DFT results

m-HfO2, substitutional sulfur on the oxygen site complexed with substitutional scandium on the hafnium site, ground-state structure at each charge state q / hybrid DFT (HSE06) (remark: not checked against measurements) / thermodynamic transition level ε(+1/-1) relative to the valence band maximum at a hydrostatic volumetric strain of -1.5%: 2.370 eV / thermodynamic transition level ε(+1/-1) relative to the valence band maximum at a hydrostatic volumetric strain of +1.5%: 2.371 eV / defect level E(+1/-1) − Ev, (001) biaxial strain of -2%: 2.502 eV / defect level E(+1/-1) − Ev, (001) biaxial strain of +2%: 2.300 eV / (+1/-1) charge transition level above the VBM at -1% strain under uniaxial stress along [100]: 2.381 eV / (+1/-1) charge transition level above the VBM at +1% strain under uniaxial stress along [100]: 2.364 eV
amorphous HfOF2, reaction HfI* + F* + HI(g) → HfI2* + HF(g) at a top Hf atom (originally bonded to 6 F), lateral cell area of 1.39 nm² / HSE06-D3(BJ)//r²SCAN+rVV10 (remark: not checked against measurements; a state may be metastable; one site of one small amorphous model) / energy change on ligand uptake: 0.18 eV
a-InZnO (In:Zn = 1:5), Zn atom (bonded to 4 O; 3.73 Å from the defect) at an O vacancy holding one H (charge +1; as H on metal; the missing O was bonded to 4 Zn; nearest metals Zn at 1.9 Å, Zn at 2.0 Å, Zn at 2.0 Å, Zn at 2.6 Å and In at 3.0 Å) / DFT (r2SCAN) (remark: such values missed their lab check; a learned potential made the glass) / ⁶⁷Zn quadrupole coupling constant (C_Q): 15.5 MHz / EFG asymmetry parameter η: 0.82
MoO2(acac)2* → MoO(acac)2* + O* on Mo(110) with 4.6 H/nm² preadsorbed, 1.75 nm² cell, acac: acetylacetonate / RPBE//rev-vdW-DF2 (remark: an adsorbed state may be short-lived) / reaction barrier measured from the adsorbed reactant: 0.27 eV
C (Fd-3m), S on C's site, charge +1, spin 1/2, about C3v symmetry, nucleus: S with 4 C at 1.69 to 1.82 Å, part of the defect and with the most spin / hybrid DFT (HSE06) / ³³S NQCC: 18.5 MHz / EFG asymmetry parameter η: 0.00 / Voronoi spin population of the atom: 0.371 electrons / integrated s spin density inside the atomic PAW sphere: 0.015 electrons / net p-electron spin within the atom's projector augmented-wave sphere: 0.164 electrons / d contribution to the site's PAW-sphere spin magnetisation: 0.126 electrons
InAl3As4 (P-43m), Be on Al's site, an ordered alloy, with the pure elements as reservoirs / rev-vdW-DF2 with HSE06 band edges (remark: not checked against measurements) / formation energy with the Fermi level at midgap: 0.61 eV / favored charge state for the Fermi level at the gap center: -1 e
interstitial C near the interface of SiO2 on the polar faces of 4H-SiC (model 3), 4.8 Å into the amorphous SiO2 from interface 1, the Si face, (0001), of 4H-SiC against SiO2, bonded to 1 O + 1 Si at charge +2, bonded to 1 O + 2 Si at charge -2 / hybrid DFT (HSE06) (remark: one site in one model; its depth differs with its charge) / total spin magnetic moment (q = +1): 1 Bohr magnetons / length of the shortest bond formed by the C atom, with O, charge state +1: 1.164 angstrom / IAO partial charge on C (charge state +1): -0.03 e / maximum on-site spin moment from Hirshfeld partitioning, on O, charge state +1: 0.39 Bohr magnetons
amorphous InGaZnO4 of low density (4.75 g/cm³), O atom (neighbours Ga at 1.81 Å (which has 3 O), Ga at 1.91 Å (4 O), In at 2.22 Å (5 O); 3.14 Å from the defect) at an O vacancy (charge +2; the missing O was bonded to 1 In and 1 Ga; nearest metals In at 2.4 Å, Ga at 2.5 Å, In at 3.0 Å, Ga at 3.3 Å and Zn at 3.3 Å), 1 eV broadening, energy scale calibrated to ZnO's measured peak / LAK with a full core hole on r²SCAN geometries (remark: such values missed their lab check; a learned potential made the glass; includes a lasting rearrangement of the glass) / O K-edge XANES onset energy at σ = 0.25 Mb: 531.75 eV / O K-edge absorption centroid position in the 528–548 eV window: 538.44 eV / position of the 1st of 4 absorption peaks at the O K edge: 533.9 eV / photon energy of O K-edge absorption peak 2 of 4: 536.9 eV / position of the 3rd of 4 oxygen K-edge X-ray absorption peaks: 538.5 eV / photon energy of the 4th of 4 absorption maxima at the oxygen K edge: 547.2 eV
a-InGaO (In:Ga = 3:1), In atom (bonded to 6 O at 2.05 to 2.62 Å), defect-free, melt-quenched sample 5 / HSE06 on r²SCAN geometries (remark: such values missed their lab check, which had only other elements; a learned potential made the glass; the sign means little, as η is near 1) / nuclear quadrupole interaction constant C_Q(¹¹⁵In): 299 MHz
MgO, cobalt at an interstitial site, ground-state configuration along the migration path / DFT (PBEsol) (remark: a rival form or path lies close; not checked against measurements) / trace of the relaxation volume tensor for q = +1, EF at the VBM: 22.7 Å^3 / relaxation volume (charge state +1, electron reservoir at the CBM): 32.4 Å^3
zinc-blende BP, substitutional potassium on the boron site / DD-RSH-CAM (remark: not converged with the cell's size; unreliable, as a larger cell changes the relaxation energy greatly) / dFC (electron capture, initial charge state +1): 0.09 eV / mean phonon energy Eph for capture of an electron by the +1 charge state: 70 meV
InN, substitutional tungsten on the indium site, direction-averaged, q = +3, n_def = 1e20 cm⁻³, carrier-phonon scattering not included / PBEsol (partly with r²SCAN force constants) + T-matrix and Boltzmann transport (remark: the same calculation in r2SCAN missed its lab check on dopants that give free carriers; the defect's scattering is probably a little low; from a small supercell, whose images affect the defect strongly; the host's gap nearly or wholly closes in this functional) / decrease in the lattice contribution to the thermal conductivity at 300 K: 56 % / 300 K thermal resistivity rise due to defects: 12 m K/kW
GaN, substitutional indium on the gallium site complexed with the nitrogen self-interstitial, total magnetization (μB): 2 for q = +1, 1 for q = 0, metastable minimum for q = 0 / DD-r²SCAN (remark: the pair isn't bound at some charges; such values missed their lab check) / vertical emission energy for recombination of a conduction band electron with the defect in charge state +1: 0.51 eV / vertical defect-to-conduction-band transition energy, initial charge 0: 2.57 eV / Eem for hole capture at q = 0 (vertical, if radiative): 1.12 eV / vertical photoionisation energy for hole release from charge state +1: 3.18 eV
a shorted capacitor of polar (Pca21) Hf0.5Zr0.5O2 (001) between Rh(001) electrodes, 8 cation planes thick, ordered alloy, fcc Rh strained to fit the film, abrupt single-domain model, polarization counted from cubic fluorite / RPBE on r²SCAN+rVV10 geometries (remark: the same calculation in r2SCAN+rVV10 missed its lab check; the electrode is strained by up to 6.2%; an electrode reconstructed; includes any change in the interface's bonding) / n-type SBH difference between polarization states (away from minus toward the electrode): -0.65 eV
monoclinic As2Se3 (C2/m), substitutional iodine on the selenium site, 4i Wyckoff site, 3 As neighbours, mean distance 2.58 Å / DD-RSH-CAM (remark: this method missed its lab check) / highest thermodynamically stable charge state: 1 e / lowest stable charge state: -1 e
neutral hydrolysis in water of the Si–C linkage in SiF3–C2H5 (cluster model of a low-k film as made or after plasma exposure), extra explicit H2O: 3, medium: pure water, mechanism: associative / ωB97M-V/C-PCM//B3LYP-D4 (remark: this method missed its lab check; the change with temperature is unreliable) / log10 of the per-bond transition state theory rate in s⁻¹ at 80 °C in pure H2O: -11.7 / log10 of the per-bond transition state theory rate in s⁻¹ at 160 °C in pure H2O: -8.7
alpha-Al2O3 (R-3c), interstitial Ta, charge -1, spin 1, about C1 symmetry, nucleus: Al with 3 O at 1.78 to 1.90 Å, 2.61 Å from the atom with the most spin / DD-PBE0 on HSE06 geometries (remark: this charge is never the stable one; the ground state is unsure) / quadrupole coupling constant CQ(²⁷Al): -12.7 MHz / Voronoi spin population of the atom: 0.093 electrons
2H-MoSe2 (P63/mmc) with Sb on 2.08% of the Se sites (6.7×10²⁰ cm⁻³), bulk layered crystal, periodic array of neutral dopants, at the undoped r2SCAN+rVV10 lattice, no spin-orbit coupling / TASK on r²SCAN+rVV10 geometries (remark: not checked against measurements) / dopant-induced VB edge shift (host-core reference): 0.071 eV / VBM spectral weight: 96 % / antimony character of the valence band edge: 3.0 % / shift of the conduction band minimum on doping, referenced to the host atomic cores: 0.014 eV / Bloch spectral weight of the CB edge: 97 % / antimony character of the conduction band edge: 0.3 %
rutile SnO2 (P42/mnm), N on O's site next to N on O's site, charge 0, spin 1, about C2h symmetry, nucleus: Sn with 5 O at 2.04 to 2.08 Å and 1 N at 2.11 Å, 2.11 Å from the atom with the most spin, mean of 4 alike / DD-PBE0 on HSE06 geometries (remark: the isotropic part lacks core polarization) / isotropic ¹¹⁹Sn hyperfine coupling constant A_iso: 173 MHz / axial component b of the tin-119 hyperfine tensor (A∥ = A_iso + 2b): 4.91 MHz
CaTiO3-based perovskite alloy with 1 Zn on the Ti sublattice and 2 La on the Ca sublattice per 8 formula units, lowest-energy configuration found, zero stress, space group P1 / r²SCAN+rVV10 (remark: not checked against measurements) / theoretical band gap: 2.07 eV
beta-Si3N4, substitutional hafnium on the silicon site complexed with a silicon antisite on the nitrogen site, charge 0, spin 1/2, on the N site with 3 Si at a mean 1.74 Å, about C1 symmetry, nucleus: Si with 4 N at 1.71 to 1.76 Å, 3.49 Å from the atom with the most spin / DD-PBE0 on HSE06 geometries / Voronoi spin population of the atom: 0.003 electrons
Aurivillius-phase SrBi2Ta2O9 (Cmc2_1), substitutional phosphorus on the oxygen site, 8b site, 1-fold coordinated by Ta, average neighbour distance 1.89 Å, at the chemical potentials giving the lowest formation energy, μ_P = -3.95 eV and μ_O = -2.25 eV referenced to the elements / r²SCAN with HSE06 band edges (remark: an unsure finite-size correction; not checked against measurements) / formation energy E_f of the defect with charge +7 for a Fermi level at the top of the valence band: -15.64 eV / formation energy with the Fermi level at midgap: -2.46 eV
amorphous In-Ga-Zn oxide (In:Ga:Zn = 1:1:4), O atom (bonded to 1 In and 3 Zn; 2.76 Å from the defect) at an O vacancy (charge 0; the missing O was bonded to 1 In and 3 Zn; nearest metals Zn at 1.5 Å, Zn at 1.6 Å, Zn at 1.6 Å, In at 2.4 Å and Zn at 3.6 Å) / HSE06 on r²SCAN geometries (remark: such values missed their lab check; a learned potential made the glass) / oxygen-17 quadrupolar coupling C_Q: 4.23 MHz
initial complex formed by SnCl2 and SiH2Cl2 en route to Sn(SiHCl2)Cl and HCl via gas-phase silylation, singlet state / ωB97X-D3(BJ) / distance between the Sn and Cl atoms whose bond is broken in the reaction: 2.36 angstrom / Mayer bond order for the tin–chlorine bond that undergoes cleavage in the reaction: 0.98 / distance between the H and Si atoms whose bond is broken in the reaction: 1.47 angstrom / Mayer bond order for the hydrogen–silicon bond that undergoes cleavage in the reaction: 0.95 / Sn-Si internuclear distance for the bond formed in going from reactants to products: 3.94 angstrom / Mayer bond index of the Sn-Si bond that the reaction creates: 0.00